Simulation summary

[DD-RSH-CAM] YWN3 (Ama2): computed smallest direct gap = 3.080 eV
[hybrid DFT (HSE06)] Sr2Mg2PdPtSi4 (C222): formation energy = -0.63 eV/atom
[hybrid DFT (HSE06)] LuScIn2 (P4/mmm): computed band gap = 0.00 eV
[PET-OMat-S (machine-learned potential)] Rh2PtSn (P4/mmm): formation energy = -0.33 eV/atom